{"formula": "HfZrO4", "sg": "Pc, No. 7", "case": "pair made of Al substituting for Hf and Y substituting for Zr, polar orthorhombic phase, Hf and Zr in alternate (001) planes, charge -1, spin 1/2, about C1 symmetry, nucleus: O with 1 Al at 1.93 Å, 1 Hf at 2.37 Å and 1 Y at 2.45 Å, with the most spin", "xc": "r2SCAN on HSE06 geometries", "remark": "this charge is never the stable one; in a test radical the isotropic part was over 25% off the all-electron value", "isotropic ¹⁷O hyperfine coupling a [MHz]": -92.3, "axial ¹⁷O hyperfine coupling b (A∥ = a + 2b) [MHz]": -113}
{"formula": "an As dangling bond (backed by two Ga and one As) near the interface of Al2O3 on As-terminated GaAs(001)", "case": "1.2 Å into the GaAs from interface 1, the upper As-terminated (001) face of GaAs against Al2O3, total charge 0, reaction: As• + HF → As-F + H", "xc": "HISS", "remark": "one path at one site in one model; the dangling bond's spin starts on another atom; the released atom ends up bonded, not free; an end point may not be fully relaxed; more than one step, with one saddle converged; the path dips below its start; not checked against measurements", "forward barrier [eV]": 2.23}
{"formula": "ZnO", "case": "S interstitial, minimum-energy geometry along the jump path", "xc": "DFT-PBEsol", "remark": "a rival form or path lies close; not checked against measurements", "lowest principal value of the elastic dipole (positive if it expands the crystal) (charge 0) [eV]": 14.0, "middle principal value of the elastic dipole (positive if it expands the crystal) (charge 0) [eV]": 14.7, "highest principal value of the elastic dipole (positive if it expands the crystal) (charge 0) [eV]": 18.1}
{"formula": "aqueous oxidation of the Si-Si bond of SiH3-SiH3 (a cluster model of silicon) by peracetic acid with HF", "case": "one-step oxidation mechanism, with 3 additional explicit waters, etchant as a preformed complex at 1 M", "xc": "ωB97M-V/C-PCM//B3LYP-D4", "remark": "this method missed its lab check", "Gibbs energy of the reactant complex relative to the separated reactants (25 °C) [kJ/mol]": 32.0}
{"formula": "XeF2 adsorbed on fluorinated rutile SnO2(110) with 4.7 terminal and 4.7 bridging F per nm²", "case": "adsorbed without dissociation, 0.78/nm²", "xc": "r2SCAN+rVV10", "deformation energy of the surface [eV]": 0.07, "deformation energy of the adsorbate [eV]": 0.01, "interaction energy of the deformed adsorbate and surface [eV]": -0.56, "nonlocal dispersion term of the adsorption energy [eV]": -0.18, "zero-point energy change on adsorption [eV]": 0.02, "highest harmonic wavenumber of the adsorbate [cm-1]": 548}
{"formula": "silyl-transfer reaction VOCl3 + SiH2Cl2 → VO(SiHCl2)Cl2 + HCl in the gas phase", "xc": "ωB97M-V//ωB97X-D3(BJ)", "remark": "not checked against measurements", "activation enthalpy at 298 K (from separated reactants, singlet path) [kJ/mol]": 155.6}
{"formula": "Bi monomer on Mo(211)", "xc": "DFT-PBEsol", "remark": "the same calculation in r2SCAN+rVV10 missed its lab check on metal adatoms", "adsorption energy from the free atom (negative if bound) [eV]": -5.070}
{"formula": "unfunctionalized RuO2(110)", "case": "ordered monolayer of the amine C4H11N (R-NH2 → RNH2*, R = butyl), packing density 5.1 molecules/nm², 2 per supercell", "xc": "rev-vdW-DF2", "remark": "r2SCAN+rVV10's magnetism here may be an artefact; without spin, though the layer may be magnetic", "number of gauche bonds in the tails [per cell]": 0, "mean number of bonds to the surface [per molecule]": 1, "mean bond length from the molecule's N to the surface's Ru [Å]": 2.21}